Computed values

With r2SCAN molecular dynamics, we obtain for one impact of a neutral 25 eV Br atom on bare monoclinic HfO2(-111) (incident along the normal, aimed at a point 0.1 Å from the highest Hf atom, on a line that passes 1.69 Å from O at the top and 0.10 Å from Hf 0.9 Å below the top, slab at 0 K) (remark: not checked against measurements; one trajectory, not a mean) an exit angle of the reflected Br (from the normal) of 14 degrees and a scattering angle of the reflected Br (from its incident direction) of 166 degrees.

With r2SCAN + T-matrix, we obtain for Ce on In's site in ZnInGaO4 [R3m] (ordered model, charge +1) (remark: not checked against measurements; the defect's scattering is probably a little low; a charged defect's resonance can depend on the cell's size; the real, disordered material conducts heat much less well) a lowest resonant phonon-scattering frequency (sharp or broad, from the scattering phase shifts) of 2.2 THz.

Calculations on an O atom (bonded to 2 Ga and 1 Zn; 3.57 Å from the defect) at interstitial H (charge -1; as a hydroxyl; nearest metals Ga at 2.3 Å, Ga at 2.6 Å, Ga at 2.7 Å, Zn at 3.0 Å and Ga at 3.2 Å) in amorphous oxide of Ga and Zn in the atomic ratio 5:1 with HSE06 on r2SCAN geometries (remark: such values missed their lab check; a learned potential made the glass; metals trap two of the electrons; includes a lasting rearrangement of the glass) yield a quadrupole coupling C_Q of ¹⁷O of 5.78 MHz.

Calculations on AlH(CH3)2* on Al3Ti(110) (Al-terminated) with 15.0 F per nm² pre-adsorbed (supercell area of 1.4 nm²) with r2SCAN+rVV10//rev-vdW-DF2 (remark: the same calculation in rev-vdW-DF2 missed its lab check on clean surfaces; the surface itself rearranges; an adsorbed state may be short-lived; the layer has a lower arrangement that the search missed; may include a further rebuilding of the surface; it binds differently on the clean surface) yield a change in adsorption energy from the clean surface (positive if weaker) of 0.56 eV.

With r2SCAN+rVV10, we obtain for the band of the Si-O stretch of OH bonded to Si (mixed with the bend of OH bonded to Si; motion of the slab's own bonds; the higher in wavenumber of 2 such; 3 modes per cell) at the reacting site after the step O-H* + HfCp2Me2 → O-Hf(C5H5)2Me* + CH4 on α-cristobalite SiO2(101) with 4.9 single silanols per nm² (1.6 nm² cell) (remark: such values missed their lab check in r2SCAN+rVV10; the product may have lower forms) a harmonic wavenumber of the band's lowest mode of 967 cm-1, a harmonic wavenumber of the band's highest mode of 981 cm-1, a harmonic wavenumber (as seen by a field normal to the surface) of 970 cm-1 and a harmonic wavenumber (as seen by a field parallel to the surface) of 977 cm-1.

With hybrid DFT (HSE06), we obtain for oxygen interstitial close to the amorphous SiO2/amorphous InGaZnO4 interface (amorphous InGaZnO4 layer, 3.7 Å away from interface 1, bonded to 1 oxygen when the charge is +2, and to 2 gallium and 1 indium when it is -2) (remark: one site in one model; a metastable level; the glass itself may hold the carrier; includes a wider rearrangement of the stack; not converged with the cell's size; its depth differs with its charge; this method missed its lab check) a transition level above valence band of amorphous InGaZnO4 (+2/+1) of 2.11 eV, a transition level below conduction band of amorphous InGaZnO4 (+2/+1) of 0.51 eV, a transition level above valence band of amorphous SiO2 (+2/+1) of 2.49 eV, a transition level below conduction band of amorphous SiO2 (+2/+1) of 4.99 eV, a transition level above valence band of amorphous InGaZnO4 (-1/-2) of 1.69 eV and a transition level below conduction band of amorphous InGaZnO4 (-1/-2) of 0.94 eV.

Calculations on an O atom (neighbours Ga at 1.87 Å (which has 4 O), Ga at 1.89 Å (4 O), Zn at 2.08 Å (4 O), Zn at 2.10 Å (4 O)) in amorphous oxide of Ga and Zn in the atomic ratio 1:2 (non-defective cell, melt-quench realization 7, spectrum broadened by 1 eV, photon energies calibrated using the experimental ZnO peak) with r2SCAN with half a core hole (remark: not checked against measurements; a learned potential made the glass) yield a peak cross-section of the O K-edge absorption (1st of 4 peaks) of 1.44 Mb, a peak cross-section of the O K-edge absorption (2nd of 4 peaks) of 1.32 Mb, a peak cross-section of the O K-edge absorption (3rd of 4 peaks) of 0.44 Mb and a peak cross-section of the O K-edge absorption (4th of 4 peaks) of 0.41 Mb.

Calculations on a Zn atom (bonded to 5 O; 3.90 Å from the defect) at an O vacancy (charge 0; the missing O was bonded to 1 In and 2 Ga; nearest metals Ga at 1.8 Å, In at 1.8 Å, Ga at 2.8 Å, Ga at 3.3 Å and Zn at 3.3 Å) in amorphous In-Ga-Zn-O (In:Ga:Zn = 1:3:2) with DFT (r2SCAN) (remark: not checked against measurements; a learned potential made the glass; with the core hole its sign may differ) yield an initial-state Zn 1s binding-energy shift (relative to its element's mean in the defect-free film) of -0.10 eV and an initial-state Zn 1s binding-energy shift (relative to the same atom without the defect) of -0.47 eV.

Calculations on the removal of one surface atom as Ag(g) on initially unpassivated silver (111) surface with sulfur adsorbed to an areal density of 3.5 atoms/nm² (0.86 nm² supercell) with RPBE//r2SCAN+rVV10 (remark: not checked against measurements; an upper bound) yield a removal energy (at the easiest site found, with any ligands taken from the surface) of 2.08 eV.

With DFT (PBEsol), we obtain for the band of the umbrella of CH3 bonded to C (one mode per cell) at the reacting site before the step Et* → CH2=CH2* + H* (earlier: Et is adsorbed alone) on bare (0001)-oriented Ru (1.0 nm² surface cell) (remark: such values missed their lab check in r2SCAN+rVV10) a harmonic wavenumber of 1316 cm-1.

With r2SCAN+rVV10, we obtain for InP(110) slab, initially bare, with Br surface coverage of 2.7 atoms per square nanometre (1.47 nm² supercell) (remark: a rebuilt layer, which a real surface needn't reach; from a provisional projection) a mean ICOHP of the intact back bonds to P before the modification (lifted surface In bonded to 2 Br of the added atoms) of -5.07 eV and a mean ICOHP of the intact back bonds to P after the modification (lifted surface In bonded to 2 Br of the added atoms) of -4.20 eV.

Calculations on the etch step *In + *AsH2 + HF(g) → *In-F + AsH3(g) (HF turning AsH2 into AsH3; once the site has reacted with 2 HF) on clean InAs(110) surface (cell area 1.57 nm²) with r2SCAN+rVV10 (remark: not checked against measurements; a higher saddle may lie on the way; the saddle covers only a later part of the step; the saddle covers only part of the step) yield a reverse barrier (from the adsorbed products) of 0.03 eV.